Within PET-MAD-S 1.6 (machine-learned potential), Cu3TaAs2I2 (Cmm2) (at 6 GPa) is found to have a lowest optical phonon frequency at Γ (imaginary shown as negative) of 46.63 cm-1.
Within AM05, KMgP (P4/nmm) is found to have a lowest optical phonon frequency at Γ (imaginary shown as negative) of 108.5 cm-1.
Within SevenNet-l3i5 (machine-learned potential), ZrGe₅N₈ (R3̄m) is found to have a lowest optical phonon frequency at Γ (imaginary shown as negative) of 46.46 cm-1.
Within DFT (r2SCAN), Na3PO4 (I-42m) (on the lattice of Na3VO4) is found to have a lowest optical phonon frequency at Γ (imaginary shown as negative) of 140.0 cm-1.
stannite-type CuZn₂GaS₄ (+1.5% uniaxial strain along [001]) was studied in DFT (PBEsol), where its lowest optical phonon frequency at Γ (imaginary shown as negative) equals 88.63 cm-1, its average high-frequency dielectric constant equals 7.207 and its long-wavelength refractive index n∞ averaged over polarisation directions equals 2.684.
Within DFT (PBE), HfZrTiO₆ (P3m1) is found to have a lowest optical phonon frequency at Γ (imaginary shown as negative) of -182.6 cm-1, an average high-frequency dielectric constant of 6.888 and a long-wavelength refractive index n∞ averaged over polarisation directions of 2.624.
CoAu₂Ag (Pmm2) was studied in EAM (force field), where its lowest optical phonon frequency at Γ (imaginary shown as negative) equals 65.90 cm-1.
Within PET-OMAD-S (machine-learned potential), Al₆P₅As (P3m1) is found to have a lowest optical phonon frequency at Γ (imaginary shown as negative) of 53.55 cm-1.
RhCu₃Al₈ (C2) was studied in MACE-MPA-0 (machine-learned potential), where its lowest optical phonon frequency at Γ (imaginary shown as negative) equals 91.87 cm-1.
Ca₂AsCl (P3m1) (-1.5% biaxial strain in the (0001) plane) was studied in DFT (PBEsol), where its lowest optical phonon frequency at Γ (imaginary shown as negative) equals 89.60 cm-1 and its average high-frequency dielectric constant equals 5.251.
Within SevenNet-0+D3(BJ) (machine-learned potential), Mg2Cd2Zn3S7 (R3m) is found to have a lowest optical phonon frequency at Γ (imaginary shown as negative) of 28.41 cm-1.
ordered Sn₀.₂₅Si₀.₇₅ (P4̄m2) (+1.5% uniaxial strain along [110]) was studied in DFT (PBE), where its lowest optical phonon frequency at Γ (imaginary shown as negative) equals 97.96 cm-1.
Within MACE-MPA-0 (machine-learned potential), Ca2Ir2O5 (P4/mmm) is found to have a lowest optical phonon frequency at Γ (imaginary shown as negative) of -260.1 cm-1.
PbTi₂HfO₆ (P4/mmm) was studied in MACE-MPA-0 (machine-learned potential), where its lowest optical phonon frequency at Γ (imaginary shown as negative) equals -224.2 cm-1.
hcp Ir (P63/mmc) (-1% biaxial strain in the (0001) plane) was studied in DFT (PBEsol), where its lowest optical phonon frequency at Γ (imaginary shown as negative) equals 126.8 cm-1.
Pb₂Pd₃Ge (R3̄m) was studied in SevenNet-0 (machine-learned potential), where its lowest optical phonon frequency at Γ (imaginary shown as negative) equals -34.80 cm-1.
ordered Ga₀.₅Al₀.₅P (P3m1) was studied in DFT (PBEsol), where its lowest optical phonon frequency at Γ (imaginary shown as negative) equals 86.83 cm-1.
ordered Mg₀.₂₅Zn₀.₇₅S (P3m1) (+2% biaxial strain in the (0001) plane) was studied in DFT (PBEsol), where its lowest optical phonon frequency at Γ (imaginary shown as negative) equals 51.72 cm-1.
HfF₂I₂ (Cmmm) (at 0.5 GPa) was studied in PBE+D3(BJ), where its lowest optical phonon frequency at Γ (imaginary shown as negative) equals 36.26 cm-1.
Within rVV10, ordered GaTe₀.₂₅Se₀.₇₅ (P3m1) (+2.25% uniaxial strain along [11-20], other dimensions held) is found to have a lowest optical phonon frequency at Γ (imaginary shown as negative) of 15.62 cm-1.
Within PET-OMat-S (machine-learned potential), KMnP2S7 (C2) is found to have a lowest optical phonon frequency at Γ (imaginary shown as negative) of 20.03 cm-1.
Within MACE-MPA-0+D3(BJ) (machine-learned potential), orthorhombic zinc monoantimonide (Pbca) (-2% uniaxial strain along [100]) is found to have a lowest optical phonon frequency at Γ (imaginary shown as negative) of 33.87 cm-1.
ZrTaC (P3m1) was studied in DFT (PBE), where its lowest optical phonon frequency at Γ (imaginary shown as negative) equals 129.8 cm-1.
Within PET-OMat-S (machine-learned potential), Na3Hg (Fm-3m) (at 4.5 GPa) is found to have a lowest optical phonon frequency at Γ (imaginary shown as negative) of 95.26 cm-1.